HSE run on CuPt4 (space group No. 87), under biaxial strain of +1.6% in the (001) plane, other dimensions fixed finished: density of states within about 0.2 eV of the Fermi level = 0.631 states/eV per atom, energy relative to the unstrained cell = 10.76 meV/atom, mean in-plane stress, positive in tension = 7.111 GPa
PET-MAD-S 1.6+D3(BJ) (machine-learned potential) run on ordered In0.25Al0.75N (space group No. 156), under biaxial strain of +0.8% in the (0001) plane finished: volume = 11.7 Å³/atom
HSEsol run on ZrTiMo2N4 (space group No. 47) finished: computed band gap = 0.00 eV
HSE run on BaLaAgO4 (space group I4mm) finished: lowest optical phonon at the zone centre (negative if imaginary) = -68.21 cm⁻¹